Calculated properties

rev-vdW-DF2 predicts that TiCp2 adsorbed on Si-terminated TiSi(210) (axes b < c < a) (remark: the surface itself rearranges) has a minimum bond length from adsorbed-species titanium to surface silicon of 2.48 angstrom, a shortest Ti-Ti bond length at the adsorbate/surface interface of 2.97 angstrom, a minimum bond length from adsorbed-species carbon to surface titanium of 2.35 angstrom, a minimum bond length from adsorbed-species hydrogen to surface titanium of 2.11 angstrom, a maximum Ti–C bond distance in the adsorbate of 2.56 angstrom and a longest C-C bond length in the adsorbate of 1.44 angstrom.